Simulation summary

scalar-relativistic MP2 gives a free pair of neutral manganese and strontium atoms (zero of energy at infinitely separated atoms, lowest electronic state obtained) (remark: not checked against measurements; far from CCSD(T), as second order isn't enough) an interaction energy at a separation of 1.3 Å of 26.23 eV and an interaction energy at a separation of 1.4 Å of 16.87 eV.

ωB97X-D3(BJ) gives gaseous Hf(EtCp)(NMe2)⁺ (doublet, rearranged, cation of: (dimethylamido)(ethylcyclopentadienyl)hafnium) a ZPVE of 6.098 eV.

transition-state theory on HSE06-D3(BJ)//r²SCAN+rVV10 predicts that MoO2Cl2 adsorbed on a full inhibitor layer of benzotriazole (bound by benzotriazole + OH* → C6H4N3* + H2O; 2.1 per nm²), less one molecule per cell, on amorphous SiO2 with 4.1 OH per nm² (1.45 nm² cell, gas at 10 Pa) (remark: not checked against measurements; a better pose may have been missed; one patch of a glass that a learned potential made; the reference layer relaxed to a lower form; the slab has a lower form; with estimated vibrations) has a log10(equilibrium coverage) of the molecularly adsorbed species at 400 °C, as a fraction of sites and with reactions neglected of -7.1.

CCSD(T)//ωB97X-D3(BJ) predicts that the gas-phase dissociative electron attachment e⁻ + Si(iPr)Cl3 → SiCl3⁻ + iPr (remark: not checked against measurements) has a 0 K thermochemical limit for the reaction of 0.89 eV.